Q: What does r2SCAN meta-GGA give for the Mössbauer hyperfine parameters of 197Au in V3AuC in Pm-3m?
A: The quadrupole splitting (Au) is 0.12 mm/s, the field gradient Vzz (Au) is 1.16 ×10²¹ V/m² and the field gradient's asymmetry (Au) is 0.00.